LiIn<sub>2</sub>P<sub>2</sub> (R-3m), gap: own, wavelength: 589, thickness: 500 by r2SCAN with independent particles and r2SCAN's gap, at 589 nm → RI at 589 nm 4.11, refractive-index anisotropy at 589 nm 0.709
Zr<sub>6</sub>PdAl (Pm-3) by linear response in PBEsol → electron-phonon coupling constant λ 0.75
Ac<sub>2</sub>O<sub>2</sub>Te (I4/mmm), temperature: 300, bands: hse06, carriers: holes, doping: 19 by phonons at Γ and the response to a field (r2SCAN) → ε<sub>static</sub> as supplied to AMSET 18.7, ħω_po 30 meV
Cs<sub>2</sub>LiCl<sub>3</sub> (Cmcm) by r2SCAN+rVV10 → V/N 30.6 Å³/atom
K2HfSe3 (R-3) by hybrid DFT (HSE06) → theoretical VBM–CBM gap 2.79 eV
LaAu (Pnma) by DFT (r2SCAN) → theoretical VBM–CBM gap 0.00 eV
S<sub>3</sub>BrCl (Pc) by hybrid DFT (HSE06) → theoretical E<sub>g</sub> (direct) 2.76 eV
CaRhSi<sub>2</sub> (Cmcm) by DFT-PBEsol → formation enthalpy -0.77 eV/atom